r2SCAN+rVV10 gives As substituting for Ti (next to 10 Pd and 4 Ti) in Ti3Pd5 (P4/mmm) (16.7% As) a N(E) within ~0.4 eV of EF of 0.707 states/eV per atom.
TASK gives a gallium substitutional on gold (site 3 of 3) in Au5Ag (P-6m2) (2.22% Ga) a N(E) within ~0.4 eV of EF of 0.255 states/eV per atom.
DFT-PBEsol gives a Hf2Nb3TiC6(110) slab (C2/m) (9.0 Å film) a N(E) within ~0.2 eV of EF of 0.276 states/eV per atom.
HISS predicts that a CsNaTe(100) slab (P4/nmm) (7.9 Å film) has a computed lowest direct band-gap energy E_dir of 2.516 eV.
DFT-HSE06 gives an iron substitutional on indium in indium mononitride (1 in 18) (remark: doubtful: it includes the strain energy of another functional's geometry) an energy of substitution of 0.03 eV.
DFT-PBEsol gives CuGeSiP3 (Cm) a N(E) within ~0.2 eV of EF of 0.080 states/eV per atom.
PET-OMAD-S (machine-learned potential) predicts that Hf6CN2 (P-31m) has a ΔEf of -1.17 eV per atom.
DFT-r2SCAN predicts that RuPt14Pd (P4/mmm) has a N(E) within ~0.4 eV of EF of 1.420 states/eV per atom.
DFT-r2SCAN predicts that YNi4Ge (Cmmm) has a unit-cell parameter a of 5.006 angstrom, a b-axis length of 8.295 angstrom, a length of lattice vector c of 3.970 angstrom, a calculated density of 7.983 g/cc, a mean distance to the closest neighbouring atom of 2.476 angstrom and a mean nearest-neighbour (NN) distance of germanium for a coordination number of 8 of 2.417 angstrom.
PBEsol+DMFT predicts that FeNi5Ga2 (I4/mmm) has a maximum dynamically screened moment of a d shell in the paramagnetic state of 2.587 Bohr magnetons and a largest instantaneous d-electron local moment of 2.787 Bohr magnetons.
DFT-HSE06 gives a neutral vacant nitrogen site (site 3 of 5) in In4GaN5 (R3m) (30-atom cell) (remark: doubtful) a highest spin magnetic moment among all atomic sites of 0.061 Bohr magnetons.
r2SCAN+D3(BJ) gives a VMo11(001) slab (Immm) (19.8 Å film) a vacuum work function of 4.58 eV.
DFT-HSE06 predicts that a (100) film of Ti2Al3 (about 8 Å thick ({110} on the underlying cubic axes), with Ge for the outermost Al) has a vacuum work function of 3.89 eV.
DFT-HSE06 gives a neutral vacant rubidium site in Rb2AsOF5 (I4mm) (36-atom cell, from the pure elements) (remark: doubtful: it includes the strain energy of another functional's geometry) a defect formation energy of 5.98 eV.
SCAN+rVV10 gives Ir3Ni3GeSi5 (Pmm2) a N(E) within ~0.4 eV of EF of 0.291 states/eV per atom.
DFT (LDA) predicts that a Pd2Au(001) slab (C2/c) (6.9 Å film) has a N(E) within ~0.2 eV of EF of 1.865 states/eV per atom.
SCAN+rVV10 gives a sheet of V3CrSe8 (R-3m) (1 layer) a N(E) within ~0.2 eV of EF of 0.496 states/eV per atom, a spin polarization ratio near the Fermi energy of 81.28 % and a highest spin magnetic moment among all atomic sites of 2.909 Bohr magnetons.
HISS gives a SrAgVTe3(001) slab (P2_1/m) (9.4 Å film) a highest spin magnetic moment among all atomic sites of 2.199 Bohr magnetons.
r2SCAN+SOC predicts that Zr substituting for Ti (next to 6 V) in Ti5V7 (P-3m1) (1 in 15) has a N(E) within ~0.4 eV of EF of 1.799 states/eV per atom.
HISS predicts that a NaLiO2(11-20) slab (P6_3/mmc) (6.6 Å film) has an ionization potential of 5.35 eV.
EAM (force field) predicts that the (001) surface of Ta4Mo (I4/mmm) (8.2 Å film) has a surface energy of 2.35 J m⁻².
DFT-HSE06 gives La3NdTe4Cl4 (I4mm) a computed E_gap of 1.06 eV.
DFT-HSE06 gives a thin film exposing the (001) face of ZrIr2Si (about 10 Å thick (on the ordered crystal's own axes)) a computed E_gap of 0.00 eV.
DFT-r2SCAN gives As substituting for Hg in stannite Cu2HgGeS4 (I-42m) (1 in 4) an energy of substitution of 1.86 eV.
DFT-HSE06 predicts that the (110) surface of Ba2Se3 (I41md) (12.8 Å film) has a computed lowest direct band-gap energy E_dir of 2.058 eV.
mBEEF predicts that the (010) surface of Ga3AlBAs5 (Cm) (5.8 Å film) has an ionization potential of 5.50 eV.
optB88-vdW gives a neutral scandium interstitial in Sc6Sb2As3Te (C2/m) (36-atom cell, from the pure elements) (remark: doubtful: it includes the strain energy of another functional's geometry) a defect formation energy of 3.05 eV.
DFT-r2SCAN gives a neutral hydrogen interstitial defect in La2Ir2Ni (C2/m) (30-atom cell) a largest displacement magnitude among host-lattice atoms of 0.108 angstrom.
DFT-r2SCAN predicts that LaNi6Ge4 (P-6m2) has a unit-cell parameter a of 6.789 angstrom and a length of lattice vector c of 3.854 angstrom.
r2SCAN+D3(BJ)-ATM predicts that Hf2Zr2Ta3NbSn4 (C2) has a ΔEf of -0.38 eV per atom.
TPSS predicts that a sodium tetrahydridoborate(110) slab (P4_2/nmc) (9.0 Å film) (remark: doubtful: it includes the strain energy of another functional's geometry) has a surface energy of 0.07 J m⁻².
DFT-PBEsol predicts that a ScPd4As2(001) slab (P4_2/mnm) (6.0 Å film) has a N(E) within ~0.2 eV of EF of 0.676 states/eV per atom.